First-principles data

Compound	Space group	Method	Remark	Result
C₁₀H₁₅Cl	P1̄	r²SCAN+rVV10	-	stiffness matrix element C11 25.7 GPa; stiffness matrix element C12 6.1 GPa; stiffness matrix element C13 3.5 GPa; stiffness matrix element C22 14.2 GPa; stiffness matrix element C23 10.3 GPa; stiffness matrix element C33 20.7 GPa
K2PmScSe4	P2/m	r²SCAN+rVV10 shifted to the HSE06 gap	4f levels left out	theoretical energy difference ΔE (absorption onset minus band gap) 0.72 eV; direct-transition absorption onset at α = 10 × 10⁴ cm⁻¹ 3.23 eV; linear absorption coefficient (direct transitions, 589 nm) 0.00 per μm; ideal solar conversion efficiency of a 0.5 micron thick PV cell without phonon-assisted absorption 3.4 %
MgHf₃Pd₁₂	P4/mmm	r2SCAN meta-GGA	-	volume per atom 15.7 Å³/atom
Ba₄Au₉Al₁₃	P6̄m2	r2SCAN meta-GGA	-	small-sphere absorption in water over the 400–700 nm range 21 μm²/μm³; small-sphere absorption in water over the 700–1350 nm range 4.9 μm²/μm³